DFT results

According to DFT (r2SCAN), Zr substituting for Ba in tetragonal barium metatitanate (remark: the perfect host is probably unstable at 0 K) has a distance from the Zr atom to its nearest neighbour, O (charge +2) of 2.06 Å and a displacement of the Zr atom from the lattice site (charge +2) of 0.81 Å.

At the DFT (r2SCAN) level, Zr on Te's site in alpha-TeO2 (P41212) (remark: this charge state isn't settled) shows a distance from the Zr atom to its nearest neighbour, O (charge +3) of 2.07 Å, a displacement of the Zr atom from the lattice site (charge +3) of 0.90 Å, a distance from the Zr atom to its nearest neighbour, O (charge 0) of 1.94 Å, a displacement of the Zr atom from the lattice site (charge 0) of 0.02 Å, a distance from the Zr atom to its nearest neighbour, O (charge -2) of 1.98 Å and a displacement of the Zr atom from the lattice site (charge -2) of 0.15 Å.

At the DFT (r2SCAN) level, Zr substituting for La in hexagonal lanthanum sesquioxide shows a distance from the Zr atom to its nearest neighbour, O (charge +1) of 2.05 Å, a displacement of the Zr atom from the lattice site (charge +1) of 0.24 Å, a distance from the Zr atom to its nearest neighbour, O (charge -1) of 2.06 Å and a displacement of the Zr atom from the lattice site (charge -1) of 0.49 Å.

At the r²SCAN+rVV10 level, Zr substituting for Sn in alpha-tin(II) oxide (P4/nmm) shows a distance from the Zr atom to its nearest neighbour, O (charge +1) of 2.07 Å and a displacement of the Zr atom from the lattice site (charge +1) of 0.19 Å.